Calculated properties

Q: What does r2SCAN on HSE06 geometries give for Cu on Si's site in zinc-blende SiGe (F-43m) (an ordered alloy, charge 0, spin 1/2, about Cs symmetry, nucleus: Cu with 4 Ge at 2.33 to 2.39 Å, part of the defect, 2.39 Å from the atom with the most spin) (remark: not checked against measurements; not the lowest state that a search found; not HSE06's ground state; probably depends on the cell's size; a mean over unlike nuclei or directions; sensitive to the k-mesh; rough, as it's sensitive to the k-mesh; the sign means little, as η is near 1)?
A: The e²Qq/h for ⁶³Cu is 34.8 MHz.

Q: What does ωB97M-V//r2SCAN+rVV10 give for AlCl3 on amorphous Si3N4 bearing NH2 and NH at 4.3 and 4.3 per nm², respectively (coverage 0.86 per nm², intact) (remark: not checked against measurements; one small patch, and a learned potential made the glass; counts from the monomer, though the vapour can be largely dimers; the surface is metastable, as it has a lower form)?
A: The binding energy to the surface (negative if bound) is -2.56 eV.

Q: What does r2SCAN-D4/SMD//B3LYP-D4 give for the aqueous cleavage of the Zn-O bond of Zn(OH)(H2O)2-OSn(OH)3 (a cluster model of an oxide of In, Ga, Zn or Sn, such as IGZO or ITO) by acid hydrolysis with H3O⁺ (3 further explicit waters, etchant at 1 mol/L, hydrolysis) (remark: this method missed its lab check; the change with temperature is unreliable; a structure keeps a stray imaginary mode; the metal has fewer neighbors than in many solids, so may react far more easily than its film; the metal may hold too few waters; ωB97M-V's barriers on metals are below measured ones; forms with a further bridge, which can be much lower, were left out)?
A: The lg(k/s⁻¹) per bond from Eyring theory at 80 °C and c(etchant) = 1 mol/L is 7.9 and the lg(k/s⁻¹) per bond from Eyring theory at 160 °C and c(etchant) = 1 mol/L is 8.5.

Task: estimate the HSE06 on r2SCAN geometries result for a Zn atom (bonded to 4 O; 2.41 Å from the defect) at an O vacancy (charge +2; the missing O was bonded to 1 In, 1 Ga and 1 Zn; nearest metals Zn at 2.4 Å, Ga at 2.7 Å, In at 2.8 Å, Zn at 3.2 Å and Zn at 3.3 Å) in amorphous oxide with a metal composition of In:Ga:Zn = 5:1:6 (remark: such values missed their lab check; a learned potential made the glass).
Answer: C_Q (e²qQ/h) of ⁶⁷Zn -25.3 MHz